MgZn2Te3 in Cc, H_i / r2SCAN+rVV10, against HSE06's band edges / defect's deepest level, from the nearer band edge: 1.04 eV / defect's donor level, below the conduction-band bottom: 1.54 eV / defect's acceptor level, above the valence-band top: 1.04 eV / formation energy of interstitial H⁺ at the valence-band top: 1.00 eV
MgZnO2 in P3m1, Li on Mg's site / r2SCAN, against HSE06's band edges / defect's deepest level, from the nearer band edge: 0.93 eV / dopant acceptor level above the valence-band top: 0.93 eV
Sc3RhO6 in R-3, Na_Rh / r2SCAN, against HSE06's band edges / defect's deepest level, from the nearer band edge: 0.88 eV
Cu6Zn3Sn3Se4S8 in Cm, Ti on Cu's site / r2SCAN, against HSE06's band edges / defect's deepest level, from the nearer band edge: 0.43 eV / peak of the defect's emission: 0.32 eV / defect's classical barrier to capture: 0.15 eV
Cd2SnGeAs4 in I-4, H_i / a hydrogen-like model (on r2SCAN+rVV10's band mass) (remark: a hydrogen-like estimate) / defect's deepest level, from the nearer band edge: 0.00 eV / defect's donor level, below the conduction-band bottom: 0.00 eV
La2Mo2O9 in P1, Cu_i / r2SCAN, against HSE06's band edges / defect's deepest level, from the nearer band edge: 1.80 eV
rocksalt PbSe in Fm-3m, Fe_i / r2SCAN+rVV10, against HSE06's band edges / defect's deepest level, from the nearer band edge: 0.04 eV
BaBi2O4 in C2/m, Fe_i / r2SCAN+rVV10, against HSE06's band edges / defect's deepest level, from the nearer band edge: 1.43 eV
GeS2 in I-42d, Zn_i / r2SCAN, against HSE06's band edges / defect's deepest level, from the nearer band edge: 1.63 eV
Pb4Zr3TiO12 in I4mm, Zr_Pb / r2SCAN, against HSE06's band edges / defect's deepest level, from the nearer band edge: 0.38 eV
barium tetragermanate-type BaSi4O9 in P321, Ba_Si / r2SCAN, against HSE06's band edges / defect's deepest level, from the nearer band edge: 2.21 eV
Zn4Te3Se in P-43m, Mg_i / r2SCAN+rVV10, against HSE06's band edges / defect's deepest level, from the nearer band edge: 0.33 eV
SnI4 in P21/c, Te_I / r2SCAN+rVV10, against HSE06's band edges / defect's deepest level, from the nearer band edge: 1.02 eV / defect's donor level, below the conduction-band bottom: 1.87 eV / dopant acceptor level above the valence-band top: 1.63 eV
Cd2Sn2Sb3As in C2, H_i / a hydrogen-like model (on r2SCAN+rVV10's band mass) (remark: a hydrogen-like estimate) / defect's deepest level, from the nearer band edge: 0.00 eV / defect's donor level, below the conduction-band bottom: 0.00 eV
Bi2ZrO5 in Pnma, Ag_Bi / r2SCAN, against HSE06's band edges / defect's deepest level, from the nearer band edge: 0.51 eV
antiferroelectric PbZrO3, Sc_Zr / r2SCAN, against HSE06's band edges / defect's deepest level, from the nearer band edge: 0.37 eV / defect's acceptor level, above the valence-band top: 0.37 eV